Simulation summary

amorphous InGaZnO4, In atom (bonded to 5 O; 2.78 Å from the defect) at interstitial H (charge -1; as a hydroxyl; nearest metals Ga at 2.3 Å, In at 2.8 Å, In at 2.9 Å, In at 3.2 Å and In at 3.3 Å)
functional: LAK on r2SCAN geometries
remark: such values missed their lab check, which had only other elements; a learned potential made the glass; it may ionize in a larger cell; metals trap two of the electrons, and in HSE06 such forms are almost never as stable as charge +1; the sign means little, as η is near 1
quadrupole coupling C_Q of ¹¹⁵In: 278 MHz

α-quartz SiO2 (P3_221, No. 154), defect pair of fluorine incorporated on the oxygen sublattice and sulfur incorporated on the oxygen sublattice, defect charge of -1
functional: DFT (r2SCAN)
remark: such values missed their lab check; the frozen core may make Si's shifts 10 to 20% too large
initial-state Si 2p binding-energy shift from the perfect crystal (one atom 0.4 Å from the defect's centre): -1.25 eV
initial-state Si 2p binding-energy shift from the perfect crystal (one atom 2.1 Å from the defect's centre): -1.36 eV
initial-state Si 2p binding-energy shift from the perfect crystal (one atom 3.2 Å from the defect's centre): -0.99 eV
initial-state Si 2p binding-energy shift from the perfect crystal (one atom 3.6 Å from the defect's centre): -1.15 eV
initial-state Si 2p binding-energy shift from the perfect crystal (one atom 4.0 Å from the defect's centre): -0.69 eV
initial-state Si 2p binding-energy shift from the perfect crystal (one atom 4.5 Å from the defect's centre): -0.57 eV